With DFT (r2SCAN), we obtain for Hf3TiNb2N6 (space group C2/m) (+3% uniaxial strain along [001]) a maximum distance from Hf to its first-shell neighbors of 2.254 Å and an average strain perpendicular to the loading direction of -0.783 %.

Calculations on C54 Al2Ru (-1% uniaxial strain along [100]) with DFT (r2SCAN) (remark: without LO-TO splitting) yield a top zone-centre optical mode of 482 cm⁻¹.

Calculations on Ir3RuO8 (space group Cmmm) with DFT (PBE) yield an electronic DOS in a window of about ±0.4 eV centered on the Fermi energy of 0.492 states/eV per atom.

With WC, we obtain for Cu2AuAl (space group F-43m) an electronic DOS in a window of about ±0.2 eV centered on the Fermi energy of 0.262 states/eV per atom and a mean Fermi velocity ⟨v_F⟩ of 12.23 10⁵ m/s.

With DFT (PBEsol), we obtain for AlGaFe4B4 (space group Cmmm) (spins alternating (001) planes) (remark: doubtful: it includes the strain energy of another functional's geometry) a total energy with respect to the ferromagnetically initialised solution of 39.90 meV per Fe atom.

With DFT (PBEsol), we obtain for wurtzite AlN (space group P6_3mc) an elastic-constant Debye temperature T_D of 917.2 K. In the lab, it shows a Debye temperature of 1150 K (298 K).

Calculations on WTiCN (space group P3m1) with PET-MAD-S 1.6 (machine-learned potential) yield a stiffness matrix element C44 of 132.1 GPa.

Calculations on AlGaO3 (space group R-3) (-1.2% uniaxial strain along [0001]) with DFT-LDA yield an average electron effective mass of 0.32 m₀.

With DFT (PBEsol), we obtain for beta-Fe2PO5 (+1% uniaxial strain along [110]) a theoretical VBM–CBM gap of 0.00 eV.

With DFT (PBEsol), we obtain for Co6HfGe3Si3 (space group P-6m2) (+1.5% uniaxial strain along [11-20]) an electronic DOS in a window of about ±0.4 eV centered on the Fermi energy of 0.682 states/eV per atom, a strain-induced change in total energy of 2.460 meV per atom and a uniaxial normal stress (compression negative) of 4.395 GPa.

With DFT (r2SCAN), we obtain for NbTaC2 (space group P-6) (at 10 GPa) an electronic DOS in a window of about ±0.4 eV centered on the Fermi energy of 0.448 states/eV per atom.

Calculations on rock-salt ZrN (+4.5% biaxial strain in the (110) plane) with DFT-LDA yield an electronic DOS in a window of about ±0.2 eV centered on the Fermi energy of 0.331 states/eV per atom and a mean Fermi velocity ⟨v_F⟩ of 9.894 10⁵ m/s.

Calculations on Sc2CaGe2 (space group P4mm) with DFT (PBEsol) yield a crystal density of 3.109 g/cc, a mean distance to the closest neighbouring atom of 2.682 Å, a lattice parameter along the a axis of 4.809 Å, a c-axis length of 6.357 Å and an average distance from the Ge site to the atoms in its nearest-neighbour shell of 2.705 Å.

With DFT (PBEsol), we obtain for EuGeP2 (space group P3m1) (remark: doubtful) an electronic DOS in a window of about ±0.2 eV centered on the Fermi energy of 1.118 states/eV per atom and a spin polarisation near the Fermi level of 75.03 %.

With DFT (PBE), we obtain for NiSe (space group P6_3mc) (remark: without LO-TO splitting) a top zone-centre optical mode of 260 cm⁻¹.

With DFT (r2SCAN), we obtain for NbErS4 (space group I-4m2) an electronic DOS in a window of about ±0.2 eV centered on the Fermi energy of 0.125 states/eV per atom.